DFT results

Q: What does r2SCAN on HSE06 geometries give for an iron interstitial paired with a substitutional tin impurity (Fe_i–Sn_Si) in diamond cubic elemental silicon (charge +1, spin 3/2, about C2v symmetry, nucleus: Si with 4 Si at 2.35 to 2.39 Å and 1 Fe at 2.79 Å, 2.79 Å from the atom with the most spin)?
A: The Voronoi atomic spin population ρ is -0.021 electrons.